Calculated properties

a (010)-oriented Ba2 O2 Ru1 Se2 surface in C2/m (film thickness 4.0 Å) was studied in r²SCAN+D3(BJ)-ATM (remark: doubtful: it includes the strain energy of another functional's geometry), where its surface energy equals 0.7 J/m².
Within r2SCAN, As substituting for Ge in BaAu3Ge in C2/m (1 in 6) is found to have a substitution energy of 0.0 eV.